Computed values

the gas-phase reaction Al(CH3CH(CH2)CH3)2(N(CH3)2) → Al(CH3CH(CH2)CH2)(CH3CH(CH2)CH3) + HN(CH3)2 was studied in r²SCAN-D4//PBE0-D3(BJ) (remark: the same calculation in ωB97M-V missed its lab check on main-group barriers; the saddle lies below the separated products), where its transition-state enthalpy relative to reactants at 298 K, one step equals 149.3 kJ mol⁻¹.
Within RPBE//rev-vdW-DF2, CH2C(O)CHCO adsorbed on Ni(111) (remark: the same calculation in rev-vdW-DF2 missed its lab check) is found to have an E_form (ref. CH₄(g), H₂O(g), H₂(g)) of 7.02 eV.
NiAs-type NiBi (cell and coordinates from the r²SCAN meta-GGA) was studied in r²SCAN + Boltzmann transport with a constant mean free path (remark: not checked against measurements), where its transverse orbital magnetoresistance Δρ/ρ at Bλ = 100 T nm (averaged over three axes) equals 0.94 %, its transverse orbital magnetoresistance Δρ/ρ at Bλ = 1000 T nm (averaged over three axes) equals 28 %, its longitudinal orbital magnetoresistance Δρ/ρ at Bℓ = 100 T nm, averaged over three axes equals 0.46 % and its longitudinal orbital magnetoresistance Δρ/ρ at Bℓ = 1000 T nm, averaged over three axes equals 12 %.
Within r²SCAN+rVV10, a shorted capacitor of tetragonal (P4mm) PbTiO3 (001) between TiN(001) electrodes (17 cation planes thick, ending in PbO, rock-salt TiN strained to fit the film, abrupt single-domain model, at the interface that the polarization points toward) (remark: not checked against measurements; the electrode is strained by up to 8.1%) is found to have a d(outermost film cations–first electrode plane) of 2.82 Å, an electrode rumpling (first atomic layer) of 0.32 Å, a Bader charge per unit area of the electrode half nearer the interface of -0.38 e/nm², a Bader atomic charge averaged over the film's outermost O atoms of -1.19 e and a signed distance from the film's outermost cation plane to its outermost oxygen atom (outward positive) of -0.29 Å.